DFT results

Within PET-MAD-S 1.6 (machine-learned potential), ordered MoAs1.5P0.5 (space group Cm) is found to have a ΔE_mix vs. C2/m MoP2 and C2/m MoAs2 of 3.730 meV/atom.
Within revPBE, MoAsP (space group Cm) (remark: doubtful: it includes the strain energy of another functional's geometry) is found to have a ΔE_mix vs. C2/m MoP2 and C2/m MoAs2 of 27.44 meV/atom.